Compound & Symmetry & Case & observed & Functional & Result \\
\hline
alpha-nickel molybdate & - & - & band gap = 2.2 eV & PBEsol+U & calculated width of the largest electronic gap close to E$_F$ 2.643 eV; calculated occupied-unoccupied gap 2.643 eV \\
Al$_2$In$_{13}$Ga$_9$Se$_{24}$ & P31m & middle dopant pair & - & rVV10 & defect–defect interaction energy (negative if attractive) 0.148 eV \\
PdNi4Cu4 & I4/mmm & - & - & DFT-PBEsol & average volume per atom 11 Å³/atom \\
CoTeMoO$_6$ & - & sheet & - & DFT (r2SCAN) & IP 6.5 eV \\